Simulation summary

According to HSE06, Mg2Fe2SnRu2O12 (C2/m) has a calculated band-gap energy of 0.72 eV. According to r²SCAN+rVV10, Ir2VO7 (Pnma) has a calculated band-gap energy of 0.00 eV.